According to HISS + transition-state theory with r2SCAN prefactors, H interstitial defect in amorphous InGaZnO4 (independent structural model 5 with 168 atoms) (remark: a learned potential made the glass; the activation energy is too high, to judge by measurements; the highest saddle's energy is only estimated) has a log10 of the defect's diffusivity in cm²/s (at 100 °C, Fermi level at the conduction band minimum, with trapping at charge -1) of -21.7, a log10 of the defect's diffusivity in cm²/s (at 200 °C, Fermi level at the conduction band minimum, with trapping at charge -1) of -17.6, a log10 of the defect's diffusivity in cm²/s (at 300 °C, Fermi level at the conduction band minimum, with trapping at charge -1) of -14.9 and a log10 of the defect's diffusivity in cm²/s (at 400 °C, Fermi level at the conduction band minimum, with trapping at charge -1) of -12.9.